{"compound": "diamond cubic Si", "space_group": "Fd-3m", "system": "Te on Si's site next to a vacancy of Si, charge +1, spin 1/2, about Cs symmetry, nucleus: Si with 3 Si at 2.34 Å, with the most spin", "method": "HSE06", "remark": "the isotropic part lacks core polarization", "isotropic HFCC of ²⁹Si [MHz]": -287, "²⁹Si anisotropic hyperfine parameter b (with A∥ = a + 2b) [MHz]": -56.9}